β-Si3N4 (space group P63/m), interstitial P, in the lowest form on its migration path by HSE06 (remark: not checked against measurements) → P$_{min}$ (q = -1, E$_{F}$ at VBM), lowest principal value of the elastic dipole tensor P$_{ij}$ (P > 0 for expansion) 4.4 eV, second-largest principal value of the elastic dipole tensor P$_{ij}$ at q = -1 with the Fermi level at the valence band edge (positive sign for expansion) 8.2 eV, highest elastic dipole principal value for the defect with charge -1, Fermi level at the top of the valence band (expansion positive) 9.0 eV